DFT results

With HSE06+rVV10 on r2SCAN+rVV10 geometries, we obtain for Pt/1T-HfSe2 monolayer with one upper-face Se monovacancy (one Pt atom, no substrate) (remark: not checked against measurements; leaving the opening costs more) a barrier to pass through the sheet from where it lands (from above) of 2.08 eV and a barrier to pass through the sheet from where it lands (from below) of 0.50 eV.
Calculations on a slab model of the orthorhombic Pca21 HfO2 (101) surface (free-standing, 8 cation layers) (polar axis [001], NH3-covered surfaces (1 NH3/36 Å² each)) with r2SCAN+rVV10 (remark: not checked against measurements; it may have no barrier to the lower form; only metastable) yield an effective coordination number in cation layer 1 (counted from the polarization's positive face) of 5.9, an effective coordination number in cation layer 2 (counted from the polarization's positive face) of 6.4, an effective coordination number in cation layer 3 (counted from the polarization's positive face) of 6.7, an effective coordination number in cation layer 4 (counted from the polarization's positive face) of 6.6, an effective coordination number in cation layer 5 (counted from the polarization's positive face) of 6.4 and an effective coordination number in cation layer 6 (counted from the polarization's positive face) of 6.5.
Calculations on the polar Pca2₁ phase of Hf0.5Zr0.5O2 with 6.25 cat.% Sm and compensating vacancies on 1.56% of O sites (zero pressure, one Hf15Zr15Sm2O63 SQS) with HSE06 (remark: not checked against measurements) yield a Hill bulk modulus of 203 GPa and a Hill shear modulus of 102 GPa.
Calculations on substitutional N at the O site in a-InGaZnO with In:Ga:Zn = 1:3:2 (parent site O, CN = 4: Ga (1.82 Å), Zn (1.99, 2.00, 2.02 Å)) with HISS (remark: a learned potential made the glass; not checked against measurements, and a related check on crystals missed; a single hole may be bound too weakly; one site in one model) yield an effective correlation energy U of -0.40 eV.